[DFT-r2SCAN] Sc2SiTe (R-3m), -1% biaxial strain in the (10-10) plane: perpendicular strain ε_⊥ along the (101̄0) normal = 0.769 %
[DFT-PBEsol] Ba₂TlAlO₅ (Imma, no. 74): minimum optical phonon frequency ω_min at the Γ point (imaginary modes negative) = -182.7 1/cm